DFT results

Crystal & Space group & Functional & Result \\
\hline
scandium carbide Sc2C & Fd-3m & r²SCAN & ħω_p (intraband, unscreened) 1.34 eV; lowest volume plasmon energy Ep 12.73 eV; solar absorptance αs (opaque) 59 %; visible light transmittance of a 10 nm film 39 %; average interband contribution to Im(ε) in the 800–2500 nm range 15 \\
cesium beryllium bromide CsBe2Br5 & C2 & HSE06 & calculated band gap 6.12 eV \\